Computed values

formula; space group; system; functional; remark; result
Mn3Fe4; I4/mmm; -; r2SCAN+rVV10; doubtful: it includes the strain energy of another functional's geometry; formation energy per atom 0.19 eV/atom
La2AsSe; P4/mmm; (110) surface, 9.1 Å film; DFT (PBEsol); doubtful; DOS within ~0.2 eV of E_F 0.344 states/eV per atom
AuBiTe (001); P2_13; film thickness 13.8 Å; hybrid DFT (HSE06); -; electron work function 4.32 eV
AlCo2Cu2 (10-11); R-3m; film thickness 4.4 Å; DFT (PBEsol); -; electron work function 4.44 eV
C5MoNb2W2; P3m1; neutral missing Mo atom (v_Mo), 40-atom simulation cell, with respect to the elemental phases; PET-MAD-S 1.6 (machine-learned potential); -; defect formation enthalpy ΔH_f 5.84 eV
CdIn2SeTe3; P1; neutral antisite Te on the Cd sublattice (Te_Cd), 35-atom simulation cell, with respect to the elemental phases; hybrid DFT (HSE06); doubtful: it includes the strain energy of another functional's geometry; defect formation enthalpy ΔH_f 2.46 eV
BiSbSe2Te; P2_1/m; nanosheet, 2 monolayers; LAK; -; ionization potential 5.53 eV
PbSb2O6-type CaO6Sb2; P-31m; -; hybrid DFT (HSE06); -; m_e* 0.40 m_0